DFT results

PBEsol on r²SCAN+rVV10 geometries run on shorted thin-film capacitor of wurtzite-structured Ga0.67Sc0.33N(0001) with Al-terminated IrAl(001) as top and bottom electrodes, 8 cation planes thick, ordered alloy with zigzag chains of the rarer cation, CsCl-type IrAl strained to fit the film, abrupt single-domain model (remark: the same calculation in HSE06 missed its lab check) finished: electron Schottky barrier height with polarization pointing away from the interface = 0.45 eV, electron Schottky barrier height with polarization pointing toward the interface = 1.59 eV, φ_Bp at the interface where P points from the electrode into the film = 2.60 eV, hole Schottky barrier height with polarization pointing toward the interface = 1.47 eV
DFT (PBEsol) run on amorphous SiO2 with 4.1 OH per nm², band of the wag of CH2 bonded to two C (one mode per cell) at the reacting site after the step O-H* + O-Si(nPr)Cl2* → (O)2Si(nPr)Cl* + HCl (earlier: Si(nPr)Cl3 binds at O-H and loses Cl as HCl), 1.5 nm² cell (remark: not checked against measurements; one small patch, and a learned potential made the glass; the product may have lower forms) finished: out-of-plane IR intensity per cell = 1.0 km/mol